At the r2SCAN+SOC level, the (0 0 1) face of tetragonal TiCuGe in I4/mmm (film 13.0 angstroms in thickness) shows a density of states within about 0.2 eV of the Fermi level of 0.500 states/eV per atom.

At the HSE06 level, the (1 0 0) face of orthorhombic Cu3Sr2O5 in Cmmm (film 7.8 angstroms in thickness) shows a density of states within about 0.2 eV of the Fermi level of 0.348 states/eV per atom.

According to BEEF-vdW, the (0 0 1) face of orthorhombic CuCo6Ti5 in Immm (film 18.1 angstroms in thickness) has a density of states within about 0.2 eV of the Fermi level of 0.836 states/eV per atom.

At the r2SCAN level, the (100) surface of RuWO5 in Pmma (3.8 Å film) (remark: doubtful) shows a density of states within about 0.2 eV of the Fermi level of 0.473 states/eV per atom.

According to PBEsol, InGa4As2Sb3 in R3m has a density of states within about 0.2 eV of the Fermi level of 0.030 states/eV per atom, a shear modulus (Hill average) of 30.96 GPa, a Young's modulus (Hill average) of 78.22 GPa, an elastic constant C11 of 100.7 GPa, an elastic constant C12 of 34.99 GPa and an elastic constant C13 of 28.26 GPa.

According to LDA, the (10-10) face of hexagonal Bi2ZnSc6 in P-62m (film 6.7 angstroms in thickness) has a density of states within about 0.2 eV of the Fermi level of 1.675 states/eV per atom.

According to PBEsol, orthorhombic Al2SrBa in Cmcm has a density of states within about 0.2 eV of the Fermi level of 0.683 states/eV per atom.

At the r2SCAN+rVV10 level, the (1 0 0) face of tetragonal Ni5Co4 in I4/mmm (film 11.0 angstroms in thickness) shows a density of states within about 0.2 eV of the Fermi level of 0.949 states/eV per atom, a spin polarisation near the Fermi level of -71.69 % and a largest spin moment on one atom of 2.126 μB.

At the PBEsol level, the (10-10) surface of Nb2RuAl3 in P63/mmc (13.4 Å film) shows a density of states within about 0.2 eV of the Fermi level of 0.663 states/eV per atom.

At the HSE06 level, the (10-11) face of rhombohedral Ni2Y2Se in R-3m (film 13.4 angstroms in thickness) shows a density of states within about 0.2 eV of the Fermi level of 0.354 states/eV per atom, a spin polarisation near the Fermi level of 10.38 % and a largest spin moment on one atom of 0.606 μB.

At the PBEsol level, the (11-20) face of rhombohedral AlPtSr2 in R3m (film 4.3 angstroms in thickness) (remark: doubtful) shows a density of states within about 0.2 eV of the Fermi level of 0.608 states/eV per atom.

At the r2SCAN level, the (100) surface of Ta3V2C5 in C2/m (13.3 Å film) shows a density of states within about 0.2 eV of the Fermi level of 0.340 states/eV per atom.

According to HSE06, tetragonal Al2ZnPtY in I4mm has a density of states within about 0.2 eV of the Fermi level of 0.410 states/eV per atom.

According to PBEsol, trigonal Al4Cu2Ni3Pt in P3m1 has a density of states within about 0.2 eV of the Fermi level of 0.516 states/eV per atom, a shear modulus (Hill average) of 47.71 GPa, a Young's modulus (Hill average) of 129.4 GPa, an elastic constant C11 of 219.4 GPa, an elastic constant C12 of 128.6 GPa and an elastic constant C13 of 89.88 GPa.

At the PBEsol level, TaCo3 in P63/mmc shows a density of states within about 0.2 eV of the Fermi level of 0.925 states/eV per atom.

According to PBEsol, the (1 1 0) face of cubic BiPdGd in F-43m (film 11.8 angstroms in thickness) has a density of states within about 0.2 eV of the Fermi level of 0.498 states/eV per atom, a spin polarisation near the Fermi level of -65.39 % and a largest spin moment on one atom of 6.977 μB.